Calculated properties

| formula | space group | functional | result |
|---|---|---|---|
| BiSc4Te3 | I4/mmm | r2SCAN+rVV10 | reflectance (450 nm) 34 %; reflectance (550 nm) 28 %; reflectance (633 nm) 27 %; reflectance (650 nm) 27 % |
| TlScPuBr6 | P-31c | r2SCAN+U | nearest neighbours (Sc–Br) 2.69 Å; nearest neighbours (Pu–Br) 2.99 Å; nearest neighbours (Tl–Br) 3.32 Å |